DFT results

compound & method & remark & result \\
\hline
I4/mmm Mn2Au(110) on R-3c Al2O3(0001) & r2SCAN+rVV10 & - & minimum atom–atom distance between film and substrate 2.39 Å; interfacial dipole shift 0.89 eV \\
CdS(0001)–W interface & r2SCAN with HSE06 band edges & this method failed a lab check: a barrier's change between two contacts on one III–V crystal; this method failed a lab check: a barrier's change between two nitrides or other such compounds on Si or Ge & Schottky barrier to the conduction band -0.17 eV; Schottky barrier to the valence band 2.34 eV \\